Compound	Symmetry	Case	Method	Lowest optical phonon frequency at Γ (imaginary shown as negative) [cm⁻¹]
GaTe	-	nanosheet	DFT (PBEsol)	43.04
Nb2Se5	C2/m	-	SevenNet-l3i5 (machine-learned potential)	-49.27
Hg6SSe5	No. 146	-	DFT (PBEsol)	20.70
RbSrBr2I	No. 123	-	PET-OMAD-S (machine-learned potential)	-41.14
Al3As2Sb	No. 156	-1% biaxial strain in the (0001) plane	SevenNet-0+D3(BJ) (machine-learned potential)	26.65
rock-salt TiN	Fm-3m	-3.6% uniaxial strain along [111], other dimensions held	GFN1-xTB (tight binding)	318.3
In2AlSbAs2	No. 119	-1% biaxial strain in the (001) plane	PET-OMat-S (machine-learned potential)	41.56
InB2N3	No. 36	-1.5% biaxial strain in the (100) plane	DFT (PBEsol)	82.92
IrSi2	Fm-3m	+2.4% uniaxial strain along [001]	r2SCAN meta-GGA	269.9
Cu2InAlO4	No. 12	-	DFT (PBEsol)	104.7
Ba2CdHgTe4	No. 31	-	MACE-MPA-0 (machine-learned potential)	20.92
NbSn2S6	No. 164	at 4 GPa	rVV10	37.03
ordered Cd0.5Zn0.5Se	No. 160	-	r2SCAN meta-GGA	42.38
SnSi7	P-43m	+1% biaxial strain in the (001) plane	MACE-MPA-0 (machine-learned potential)	106.6
Al3P2As	No. 156	-	SevenNet-0 (machine-learned potential)	84.14
cubic SrTiO3	-	+2% uniaxial strain along [110]	DFT (PBEsol)	-139.4